formula  space group  case  theory  ab-plane electron-phonon resistivity at 300 K [uOhm cm]  c-axis resistivity due to electron-phonon scattering at 300 K [uOhm cm]  λ$_{ep}$  mean free path of electrons at 300 K [nm]
rhombohedral LaPtNiZn  R3m, #160  -  r2SCAN  18.25  42.84  0.318  7.561
hexagonal YTi$_3$  P6$_3$/mmc, #194  -  r2SCAN  60.84  85.47  0.539  2.958
trigonal PtAg  P$\bar{3}$m1, #164  -  PBEsol  6.465  7.737  0.268  14.95
rhombohedral AuSn$_2$Sb  R$\bar{3}$m, #166  -  r2SCAN  13.90  12.92  0.667  8.672
hexagonal ZrWGe  P$\bar{6}$2m, #189  cell parameters taken from TiWGe  PBEsol  183.3  40.63  0.902  1.686
Mg3TiAg4  P4/mmm  -  r2SCAN  21.27  16.49  0.276  7.774
hexagonal TiTaInC  P6$_3$mc, #186  -  r2SCAN  23.13  24.94  0.271  11.89
tetragonal ZrCuGeSi  P4/nmm, #129  -  r2SCAN  18.45  36.31  0.436  7.060